DFT results

ZrSeTe, neutral Te on the Se site (Te_Se) in a sheet, 48-atom simulation cell, with respect to the elemental phases / GGA-PBEsol / E_form: 0.8 eV
Ba2LaYSe4 (No. 10), neutral Y on the Ba site (Y_Ba) (site 2 of 2), 32-atom simulation cell, with respect to the elemental phases / N12 (remark: doubtful: it includes the strain energy of another functional's geometry) / E_form: 1.1 eV
Y8NSe3S3 (No. 166), neutral Y interstitial (Y_i), 30-atom simulation cell, with respect to the elemental phases / DFT-LDA (remark: doubtful: it includes the strain energy of another functional's geometry) / E_form: 2.0 eV
In6GaN7 (No. 148), neutral In vacancy (V_In), 28-atom simulation cell, with respect to the elemental phases / HSE (remark: doubtful: it includes the strain energy of another functional's geometry) / E_form: 5.3 eV
HfTiBi (No. 62), neutral Bi vacancy (V_Bi), 24-atom simulation cell, with respect to the elemental phases / AM05 (remark: doubtful: it includes the strain energy of another functional's geometry) / E_form: 2.4 eV
LiSrCrF6 (No. 149), neutral Sr interstitial (Sr_i), 27-atom simulation cell, with respect to the elemental phases / rev-vdW-DF2 (remark: doubtful: it includes the strain energy of another functional's geometry) / E_form: -0.5 eV
TaNbC2 (P-1), neutral H interstitial, 32-atom cell, from the pure elements / r2SCAN+SOC (remark: doubtful: it includes the strain energy of another functional's geometry) / E_form: 1.9 eV
ScCo2In (No. 123), neutral Sc on the In site (Sc_In), 32-atom simulation cell, with respect to the elemental phases / HSE (remark: doubtful: it includes the strain energy of another functional's geometry) / E_form: -0.8 eV
La2TaN3O (No. 71), neutral Ta interstitial (Ta_i), 35-atom simulation cell, with respect to the elemental phases / HSE (remark: doubtful: it includes the strain energy of another functional's geometry) / E_form: 4.4 eV
Cd5ZnS6 (No. 6), neutral Cd interstitial (Cd_i), 24-atom simulation cell, with respect to the elemental phases / DFT-LDA (remark: doubtful: it includes the strain energy of another functional's geometry) / E_form: 2.2 eV
Mg2Cd4S3Se3 (P3m1), neutral Cd vacancy (next to 4 Se), 48-atom cell, from the pure elements / GGA-PBEsol / E_form: 3.5 eV
Mg2VO3 (No. 12), neutral vanadium on the Mg site, 48-atom simulation cell, with respect to the elemental phases / GGA-PBEsol / E_form: 2.1 eV
TiPd6In (P4/mmm), neutral Pd vacancy (next to 2 In, 8 Pd and 2 Ti), 32-atom cell, from the pure elements / r2SCAN+D3(BJ)-ATM / E_form: 1.8 eV
Ti4NbAl11 (No. 99), neutral Al vacancy (V_Al) (site 4 of 7), 64-atom simulation cell, with respect to the elemental phases / r2SCAN+D3(BJ)-ATM / E_form: 2.7 eV
Ti2B3 (No. 63), neutral B vacancy (V_B) (site 1 of 3), 50-atom supercell, B-rich conditions / HSE (remark: doubtful: it includes the strain energy of another functional's geometry) / E_form: 3.9 eV
BaIrNiAs2 (No. 119), neutral Ba vacancy (V_Ba), 25-atom simulation cell, with respect to the elemental phases / vdW-DF-C09 (remark: doubtful: it includes the strain energy of another functional's geometry) / E_form: 3.5 eV